* monoclinic HfO2 (space group P21/c), La on Hf's site next to Lu on Hf's site, charge -1, spin 1/2, about C1 symmetry, nucleus: Hf with 7 O at 2.01 to 2.32 Å, 2.07 Å from the atom with the most spin: DD-PBE0 on HSE06 geometries (remark: this charge is never the stable one) ∫(ρ↑ − ρ↓) dV over the atom's Voronoi cell -0.014 electrons
* monoclinic zirconia (space group P21/c), Ru replacing Zr (RuZr), charge +2, spin 1, about C1 symmetry, nucleus: Ru with 7 O at 1.84 to 2.15 Å, part of the defect and with the most spin: DD-PBE0 on HSE06 geometries (remark: the ground state is unsure) ∫(ρ↑ − ρ↓) dV over the atom's Voronoi cell 1.346 electrons
* 3C-silicon carbide (space group F-43m), Ni replacing Si (NiSi), 3C polytype, charge -1, spin 3/2, about Td symmetry, nucleus: Ni with 4 C at 1.98 Å, part of the defect and with the most spin: DD-PBE0 on HSE06 geometries ∫(ρ↑ − ρ↓) dV over the atom's Voronoi cell 1.597 electrons
* diamond cubic silicon (space group Fd-3m), Ga on a lattice site next to Au on a lattice site (GaSi–AuSi), charge 0, spin 1, about C3v symmetry, nucleus: Si with 3 Si at 2.34 to 2.36 Å and 1 Au at 2.42 Å, 2.42 Å from the atom with the most spin, mean of 3 alike: DD-PBE0 on HSE06 geometries (remark: the ground state is unsure) ∫(ρ↑ − ρ↓) dV over the atom's Voronoi cell 0.231 electrons
* cubic Y2O3 (space group Ia-3), Zr on Y's site next to interstitial O, charge 0, spin 1/2, on the Y site with 6 O at a mean 2.28 Å, about C1 symmetry, nucleus: Y with 7 O at 2.23 to 2.52 Å, 2.52 Å from the atom with the most spin: PBEsol on HSE06 geometries (remark: this charge is never the stable one) ∫(ρ↑ − ρ↓) dV over the atom's Voronoi cell 0.006 electrons
* C (space group Fd-3m), Hg on C's site, charge -1, spin 1/2, about C3v symmetry, nucleus: Hg with 4 C at 1.92 to 1.96 Å, part of the defect, 1.96 Å from the atom with the most spin: r2SCAN on HSE06 geometries ∫(ρ↑ − ρ↓) dV over the atom's Voronoi cell 0.150 electrons